amorphous Si₃N₄ surface with 4.3 NH₂ nm⁻² and 4.3 NH nm⁻², bis(cyclopentadienyl)ruthenium adsorbed on a full inhibitor layer of acetic acid (bound by AcOH + NH2* → C2H3O2* + NH3; 4.3 per nm²), less one molecule per cell,, cell footprint 1.16 nm²
functional: transition-state theory on HSE06-D3(BJ)//r2SCAN+rVV10
remark: not checked against measurements; one patch of a glass that a learned potential made; the slab has a lower form; with estimated vibrations
Arrhenius activation energy of molecular desorption (250 °C): 0.74 eV
log10 of the rate constant of molecular desorption in s⁻¹ (150 °C): 7.4
log10 of the rate constant of molecular desorption in s⁻¹ (250 °C): 9.1
log10 of the rate constant of molecular desorption in s⁻¹ (350 °C): 10.3

clean Co(0001) surface, reaction [C2H5O]* + MoO2Cl2 → Cl* + [C2H5O]MoO2Cl* at a full inhibitor layer of ethanol (bound by EtOH → C2H5O* + ½ H2; 5.4 per nm²), less one molecule per cell,, 1.47 nm² supercell, gas pressure 10 Pa
functional: transition-state theory on optB88-vdW//r2SCAN+rVV10
remark: not checked against measurements; a lower path may exist; from a constrained structure, not a true saddle; the reference layer relaxed to a lower form; the top may be a constrained point on the way into the layer; with estimated vibrations
Arrhenius activation energy of the reaction from the adsorbed state (400 °C): 1.66 eV
log10 of the rate constant of the reaction from the adsorbed state in s⁻¹ (400 °C): 1.2
log10 of the reverse rate constant in s⁻¹ (400 °C): -2.6
log10 of the reaction probability per collision (400 °C): -1.7

InP (space group F-43m) doped with 7.3×10²⁰ cm⁻³ Be occupying 3.7% of the In sublattice, neutral dopants in a periodic supercell, lattice constants fixed at the undoped r2SCAN+rVV10 values, without SOC
functional: DFT-r2SCAN
remark: not checked against measurements
number of free holes per dopant: 1

amorphous oxide with a metal composition of In:Ga:Zn = 4:2:3, O atom (neighbours Zn at 1.94 Å (which has 4 O), Ga at 1.99 Å (5 O), In at 2.06 Å (5 O); 2.38 Å from the defect) at an O vacancy holding one H (charge -1; as H on metal; the missing O was bonded to 3 In and 1 Zn; nearest metals In at 2.2 Å, In at 2.2 Å, Zn at 2.3 Å, In at 2.3 Å and Ga at 3.2 Å)
functional: LAK on r2SCAN geometries
remark: such values missed their lab check; a learned potential made the glass; it may ionize in a larger cell; metals trap two of the electrons, and in HSE06 such forms are almost never as stable as charge +1; the sign means little, as η is near 1
quadrupole coupling C_Q of ¹⁷O: 4.04 MHz
field-gradient asymmetry η: 0.95

OH⁻-mediated Si–N bond scission in the SiCN model cluster Si(CH₃)₂(NH₂)-NHSiH₃ in water, 3 added explicit waters, c(etchant) = 1 mol/L, along the associative path
functional: PBE0-D3(BJ)/SMD//B3LYP-D4
remark: this method missed its lab check
Gibbs energy of the reactant complex relative to the separated reactants (25 °C): 29.5 kJ/mol
Gibbs energy of the first transition state relative to the separated reactants (Si-O forms, 25 °C): 75.9 kJ/mol
Gibbs energy of the intermediate relative to the separated reactants (adduct, 25 °C): 71.1 kJ/mol
Gibbs energy of the second transition state relative to the separated reactants (Si-N breaks and H transfer, 25 °C): 84.2 kJ/mol
Gibbs energy of the product complex relative to the separated reactants (25 °C): -12.8 kJ/mol

cyclo[C(CH3)(SiI3)CHCHCHCH] adsorbed on Si-terminated PtSi(011) (axes b < a < c)
functional: rev-vdW-DF2
shortest bond from adsorbate C to surface Si: 1.94 Å
longest C-C bond length within the adsorbate: 1.57 Å
C-Si bond length within the adsorbate: 1.96 Å
Si-I bond length within the adsorbate: 2.47 Å

BH adsorbed on Mo(110), 1.12 nm² of surface per periodic cell
functional: rev-vdW-DF2
remark: at best metastable in rev-vdW-DF2
mean formation energy per adsorbate (23.2 per nm², against BH3(g) and H2(g)): -1.42 eV

Mg-substituted polar orthorhombic Hf₀.₅Zr₀.₅O₂ with Mg on 3.12% of cation sites and 1.56% of the O sites vacant to compensate it, coherent with the (111) plane of the polar phase at -2% biaxial strain, in its own most stable orientation, one SQS supercell (Zr₁₆Hf₁₅MgO₆₃)
functional: r2SCAN+rVV10
effective coordination number of O: 3.4
mean bond length of O: 2.121 Å

Si(111):Cl with one Cl per top Si, etch step (*Si)SiCl3 → *SiCl + SiCl2(g) (SiCl2 leaving; once the site has reacted with 2 HCl), simulation cell with a 1.15 nm² cross-section parallel to the surface
functional: HSE06-D3(BJ)//r2SCAN+rVV10
remark: r2SCAN+rVV10 missed its lab check on barriers; includes the strain of a crowded layer
activation barrier: 0.45 eV
reverse barrier (from an intermediate): 0.37 eV
overall barrier (largest rise from any state to a later one, desorption included): 0.55 eV

amorphous InGaZnO4, In atom (with a share of the trapped electrons; neighbours O at 2.20, 2.20, 2.21 and 2.29 Å; nearest metal Zn at 2.64 Å; 1.67 Å from the defect) at an O vacancy (charge 0; the missing O was bonded to 1 In, 1 Ga and 2 Zn; nearest metals In at 1.7 Å, Zn at 1.9 Å, Zn at 2.1 Å, Ga at 2.6 Å and In at 3.3 Å)
functional: r2SCAN ΔSCF
remark: not checked against measurements; a learned potential made the glass
core-level In 3d binding-energy shift (relative to its element's mean in the defect-free film): -0.67 eV

hexagonal TaN (P6̄m2, no. 187), unsupported 0.43-nm-thick nanosheet with (0001) faces, made, atomic layers: 3, termination: Ta on both faces
functional: DFT-r2SCAN
remark: magnetic here, unlike the bulk, perhaps spuriously; functionals differ widely on its moments
density of states at the Fermi level: 0.825 states/(eV atom)

otherwise hydrogen-terminated Si(001) 2x1 surface with rebonded SB-type steps, reaction SiH3CH3(g) → SiH2CH3* + H* (dissociative adsorption) at two neighbouring rebonded atoms at a step's foot (bare Ge and bare Ge), cell cross-section 4.73 nm² parallel to the surface
functional: transition-state theory on rev-vdW-DF2//r2SCAN+rVV10
remark: r2SCAN+rVV10 missed its lab check on barriers
log10 of the rate constant of crossing the barrier in s⁻¹ (from the adsorbed state, 800 °C): 11.2
log10 of the rate constant of crossing the barrier in s⁻¹ (from the adsorbed state, 1000 °C): 11.4

a-TiO₂ slab with 4.1 surface OH per nm², reaction O-H* + Hf(NMe2)4 → O-Hf(NMe2)3* + HNMe2 (Hf(NMe2)4 = tetrakis(dimethylamido)hafnium) at a full inhibitor layer of trimethoxy(propyl)silane (bound by Si(nPr)(OMe)3 + H* → SiC5H13O2* + CH4O; 2.0 per nm²), less one molecule per cell,, 1.46 nm² supercell, gas pressure 10 Pa
functional: transition-state theory on HSE06-D3(BJ)//r2SCAN+rVV10
remark: not checked against measurements; from a constrained structure, not a true saddle; one patch of a glass that a learned potential made; with estimated vibrations
Arrhenius activation energy of the reaction from the adsorbed state (250 °C): 0.14 eV
log10 of the rate constant of the reaction from the adsorbed state in s⁻¹ (250 °C): 7.9
log10 of the reverse rate constant in s⁻¹ (250 °C): 1.6
log10 of the reaction probability per collision (250 °C): -1.8

CuAl (C2/m), (001) surface, outer planes as cut: Al/Cu/Cu/Al2Cu at depths of 0.0/1.2/1.3/2.6 Å, axes: 12.1 × 4.1 × 6.9 Å
functional: r2SCAN+rVV10//rev-vdW-DF2
remark: not checked against measurements
work function: 4.55 eV

amorphous Ga-Zn mixed oxide with a molar Ga-to-Zn ratio of 1:1, O atom (bonded to 2 Ga and 1 Zn; 3.32 Å from the defect) at an O vacancy (charge 0; the missing O was bonded to 1 Ga and 3 Zn; nearest metals Zn at 1.5 Å, Ga at 1.7 Å, Zn at 1.8 Å, Zn at 2.5 Å and Ga at 3.3 Å)
functional: LAK on r2SCAN geometries
remark: such values missed their lab check; a learned potential made the glass; the sign means little, as η is near 1
quadrupole coupling C_Q of ¹⁷O: -4.40 MHz

amorphous oxide with a metal composition of In:Ga:Zn = 3:1:1, H atom (of a hydroxyl; nearest O at 0.972 and 2.05 Å; its O has In at 2.20 Å (which has 5 O), In at 2.26 Å (5 O), In at 2.36 Å (4 O)) at an O vacancy holding two H (charge +2; as one H on metal and a hydroxyl; the missing O was bonded to 2 In and 2 Zn; nearest metals In at 2.0 Å, Zn at 2.2 Å, In at 2.4 Å, Zn at 2.7 Å and Zn at 3.1 Å)
functional: LAK on r2SCAN geometries
remark: such values missed their lab check, which had only other elements; a learned potential made the glass
quadrupole coupling C_Q of ²H: 0.276 MHz
field-gradient asymmetry η: 0.03

electron-impact ion-pair formation from gas-phase NiF₃ giving NiF₂⁺ and F⁻
functional: B2GP-PLYP-D3(BJ)//ωB97X-D3(BJ)
remark: not checked against measurements; an electronic state is unsure
thermochemical threshold energy at 0 K: 10.57 eV

bare IrO2(110), etch step CF4(g) → CF3 (on 1 Ir and 1 O) + F (on 1 Ir) (CF4 breaking its C-F bond), 1.20 nm² cell
functional: RPBE//r2SCAN+rVV10
remark: not checked against measurements; its electronic state is in doubt
reaction energy (from the separated reactants to the product): -0.97 eV

reaction SiCl(NH₂)₃(g) + e⁻ → SiCl(NH₂)₂(g) + NH₂⁻(g)
functional: PBE0-D3(BJ)//ωB97X-D3(BJ)
remark: not checked against measurements
thermochemical threshold energy at 0 K: 4.02 eV

clean TiN(100) surface, reaction [CH3O]* + Ru(EtCp)2 → EtCp* + [CH3O]Ru(EtCp) (Ru(EtCp)2 = bis(ethylcyclopentadienyl)ruthenium) at a full inhibitor layer of trimethoxy(propyl)silane (bound by Si(nPr)(OMe)3 → SiC5H13O2* + CH3O*; 1.7 per nm²), less one molecule per cell,, 1.78 nm² supercell, gas pressure 10 Pa
functional: transition-state theory on r2SCAN+rVV10
remark: not checked against measurements; an unconfirmed saddle; its electronic state is in doubt; with estimated vibrations
log10 of the net rate per site in s⁻¹, ignoring competing reactions (150 °C): -26.4
log10 of the net rate per site in s⁻¹, ignoring competing reactions (250 °C): -20.8
log10 of the net rate per site in s⁻¹, ignoring competing reactions (350 °C): -17.0

the reaction AlBrI3* → AlBrI2* + I* on Al-terminated γ-TiAl(110)
functional: rev-vdW-DF2
remark: this method puts whole depositions too far uphill
reaction energy (each species adsorbed separately): -0.59 eV

TiBr* + H* → Ti* + HBr* step on the Al-terminated (110) facet of Al₃Ti
functional: optB88-vdW//rev-vdW-DF2
remark: the same calculation in rev-vdW-DF2 missed its lab check; the program warned about an electronic state; a lower minimum lies just before the saddle; the saddle is mainly another motion than the bond's breaking
activation barrier from the separately adsorbed reactants: 2.48 eV

aqueous oxidation of the Si-H bond of Si(NH2)3-H (a cluster model of hydrogen-rich nitride or polysilazane) by peracetic acid, stepwise oxidation mechanism, 3 additional explicit waters, etchant concentration 1 mol/L
functional: ωB97M-V/SMD//B3LYP-D4
remark: this method missed its lab check
Gibbs energy of the reactant complex relative to the separated reactants (25 °C): 14.5 kJ/mol
Gibbs energy of the intermediate relative to the separated reactants (adduct, 25 °C): -20.9 kJ/mol
Gibbs energy of the second transition state relative to the separated reactants (H-O forms, Si-H breaks and O-O breaks, 25 °C): 33.1 kJ/mol
Gibbs energy of the product complex relative to the separated reactants (25 °C): -521.8 kJ/mol

amorphous oxide with a metal composition of In:Ga:Zn = 2:2:1, In atom (bonded to 6 O at 2.16 to 2.34 Å), no defects, quench #5
functional: DFT-r2SCAN
remark: such values missed their lab check, which had only other elements; a learned potential made the glass
quadrupole coupling C_Q of ¹¹⁵In: 137 MHz
field-gradient asymmetry η: 0.74